Within HSE06 hybrid DFT, CsBaSb [P4/nmm] is found to have a calculated band gap of 1.57 eV. Within HSE06 hybrid DFT, CoZnIn₂ [P4₂/mnm] is found to have a calculated band gap of 0.08 eV. Within PBE0, SrAcGaTiO₆ [P4/nmm] is found to have a calculated band gap of 5.68 eV. SrIn₂AsP [Pnma] was studied in G0W0 with spin-orbit coupling, where its calculated band gap equals 0.69 eV. Within rev-vdW-DF2, Bi₂Sb₂C₃H₆Te₅Cl₂ [P1] is found to have a calculated band gap of 0.54 eV. Zn₂GaO₂N [P6₃mc] was studied in HSE06 hybrid DFT, where its calculated band gap equals 2.46 eV. Ga4GeSiTe2 [I-42m] was studied in HSE06 hybrid DFT, where its calculated band gap equals 0.87 eV. Within HSE06 hybrid DFT, Tl₄Ge₈S₃ [P3̄m1] is found to have a calculated band gap of 0.69 eV. SrLa2Si2O8 [R-3m] was studied in HSE06 hybrid DFT, where its calculated band gap equals 5.54 eV. Within HSE06 hybrid DFT, KNa2PO4 [P21/c] is found to have a calculated band gap of 6.13 eV. CaMgTaN₃ [Cc] was studied in r²SCANh, where its calculated band gap equals 4.11 eV. Within HSE06 hybrid DFT, Ba₄CaTiNb₂O₁₂ [P6₃mc] is found to have a calculated band gap of 4.13 eV. Within HSE06 hybrid DFT, Ac₃Au₃Sb₄ [I4̄3d] is found to have a calculated band gap of 0.95 eV. beta-ZnP₂O₆ was studied in HSE06 hybrid DFT, where its calculated band gap equals 6.89 eV. Within HSE06 hybrid DFT, CaSi₂C₂ [R3̄m] is found to have a calculated band gap of 0.27 eV. RbTl₃Cu₄O₄ [Cm] was studied in r²SCAN+U, where its calculated band gap equals 1.33 eV. Within r2SCAN meta-GGA, Zn2NF [Pna21] is found to have a calculated band gap of 2.03 eV. Experimentally, Zn2NF (phase not stated) has a band gap of 2.8 eV. Within HSE06 hybrid DFT, Cs₂MgHg₂Te₄ [C2/c] is found to have a calculated band gap of 2.10 eV. SiTe2 [P21/c] was studied in HSE06 hybrid DFT, where its calculated band gap equals 1.65 eV. Within HSE06 hybrid DFT, BaHo₂NiO₅ [Immm] (remark: 4f levels left out) is found to have a calculated band gap of 3.61 eV. Within r²SCAN+rVV10, BeSiTe₂ [R3m] is found to have a calculated band gap of 0.00 eV. Hf₃Zr₄GeO₁₆ [P4̄] was studied in HSE06 hybrid DFT, where its calculated band gap equals 5.99 eV. PbNb2O6 [Pbcn] was studied in HSE06 hybrid DFT, where its calculated band gap equals 4.26 eV. Na2Li2Ni2Si17 [I41/amd] (no spin) was studied in HSE06 hybrid DFT, where its calculated band gap equals 0.00 eV. Within r²SCAN+rVV10, Cs2In2TeS3 [Cm] is found to have a calculated band gap of 2.55 eV. BaAu₂O₄ [I4₁/a] was studied in B3LYP, where its calculated band gap equals 3.34 eV. MnSi₆C₅N₂ [Cmc2₁] was studied in HSE06 hybrid DFT, where its calculated band gap equals 3.36 eV. Within r2SCAN meta-GGA, TcMn3Si4 [R3] is found to have a calculated band gap of 0.00 eV. Within HSE06 hybrid DFT, NaBe₆Al₄SbO₁₅ [R3m] is found to have a calculated band gap of 5.97 eV. Ba3Sn2O5S2 [I213] was studied in HSE06 hybrid DFT, where its calculated band gap equals 1.93 eV. ordered Cd₀.₂₅Zn₀.₇₅CN₂ [C222] was studied in HSE06 hybrid DFT, where its calculated band gap equals 3.86 eV. KNaSi2O5 [P21/c] was studied in HSE06 hybrid DFT, where its calculated band gap equals 6.51 eV.